| crystal | space group | case | functional | typical V–V nearest-neighbor distance [angstrom] | typical distance d(V–Si) to the closest Si atom [angstrom] | typical Si–Si nearest-neighbor distance [angstrom] |
|---|---|---|---|---|---|---|
| VSi<sub>2</sub> | P6<sub>2</sub>22 | antisite mixing between the sublattices, LRO parameter 0.90, ordered = 1, random = 0 | PBEsol | 3.06 | 2.48 | 2.47 |